PBEsol interface line-up with HSE06 oxide band edges gives TiN/2.1-nm HfO2/0.5-nm SiO2 with 1 cap-plane Ta, 3 oxygen-plane N and 4 contact-plane Hf atoms an effective workfunction of 4.40 eV.

PBEsol interface line-up with HSE06 oxide band edges predicts that the HfN/2.1 nm HfO2/0.5 nm SiO2 gate stack whose O layer contains 2 C and 1 N and whose second atomic layer contains 3 C and 1 vacancy site(s) has an effective workfunction of 4.08 eV.